At the ωB97X-D3(BJ) level, the gas-phase ligand-exchange reaction HfH3I + AlH3 → HfH4 + AlH2I shows a Hf-H bond length in the first product (bond formed by the reaction) of 1.85 angstrom, a first-product Mayer bond order for the newly created Hf–H bond of 0.96, a Hirshfeld stockholder charge on the first product's hafnium atom of 0.76 e, a d(Al–I) of the new bond in the second product of 2.45 angstrom, an Al–I Mayer bond order in the second product (new bond) of 1.20 and a Hirshfeld charge at the Al center of the second product of 0.46 e.